DFT results

crystal & space group & system & experiment & theory & remark & result \\
\hline
ZnPd$_2$Au & I4/mmm & - & - & DFT-r2SCAN & - & DOS near E$_F$ (about ±0.2 eV) 0.248 states/eV per atom; mean Fermi velocity ⟨v$_F$⟩ 9.346 10⁵ m/s; free-carrier plasma energy averaged over all directions 6.182 eV; Drude ħω_p (ab-plane component) 5.678 eV; c-axis Drude plasma frequency 7.084 eV; ρ$_{0λ}$ averaged over transport directions 12.51 10⁻¹⁶ Ω m² \\
NiPtLa$_2$B$_2$N$_2$ & P$\bar{4}$m2 & - & - & DFT-HSE06 & - & DOS near E$_F$ (about ±0.2 eV) 0.293 states/eV per atom; modulus of rigidity (Hill average) 86.85 GPa; Young's modulus E in the Hill approximation 222.6 GPa; elastic stiffness c11 257.1 GPa; elastic stiffness c12 137.3 GPa; elastic stiffness c13 104.1 GPa \\
Ba2Ge3Si & P-6m2 & - & - & AM05 & - & DOS near E$_F$ (about ±0.2 eV) 0.529 states/eV per atom \\
Al$_2$NbHf$_3$C$_2$ & P3m1 & - & - & SOGGA & - & DOS near E$_F$ (about ±0.2 eV) 0.328 states/eV per atom \\
InZnCaBa & F$\bar{4}$3m & - & - & DFT-HSE06 & - & DOS near E$_F$ (about ±0.2 eV) 0.570 states/eV per atom; mean Fermi velocity ⟨v$_F$⟩ 6.032 10⁵ m/s \\
Al$_4$Co$_5$Ge & P4/mmm & - & - & r2SCAN+SOC & - & DOS near E$_F$ (about ±0.2 eV) 0.339 states/eV per atom; largest on-site spin moment 0.740 μ_B; maximum magnitude of the site-projected orbital moment 0.016 μ_B \\
Cr$_2$Ti & Fd$\bar{3}$m & +1% uniaxial strain along [111], other dimensions held & - & DFT-HSE06 & - & DOS near E$_F$ (about ±0.2 eV) 0.332 states/eV per atom; ΔE vs. the undeformed cell 1.422 meV atom⁻¹; uniaxial normal stress (compression negative) 3.519 GPa \\
BiSnCu & P6$_3$mc & at 1 GPa & - & WC & - & DOS near E$_F$ (about ±0.2 eV) 0.421 states/eV per atom \\
Ti3Pb & P63/mmc & - & - & PBEsol+SOC & - & DOS near E$_F$ (about ±0.2 eV) 1.201 states/eV per atom \\
MoHfSi$_2$C$_4$ & P3m1 & +2% biaxial strain in the (0001) plane & - & r2SCAN+SOC & doubtful: the average over energy may be far from the value at the Fermi level itself, and can even change the other way & DOS near E$_F$ (about ±0.2 eV) 0.308 states/eV per atom \\
CoPt3 & Pm-3m & - & ordered moment 1.64 μB (Cu3Au type, for Co, atomically ordered) & GAM & - & DOS near E$_F$ (about ±0.2 eV) 1.397 states/eV per atom; mean Fermi velocity ⟨v$_F$⟩ 2.874 10⁵ m/s; near-E$_F$ spin polarization -59.50 %; largest on-site spin moment 2.177 μ_B \\
Al$_3$Ru$_2$ & I4/mmm & -4.5% biaxial strain in the (110) plane & - & DFT-HSE06 & - & DOS near E$_F$ (about ±0.2 eV) 0.175 states/eV per atom; ΔE vs. the undeformed cell 80.27 meV atom⁻¹; average of the two in-plane principal stresses (tension taken as positive) -23.73 GPa \\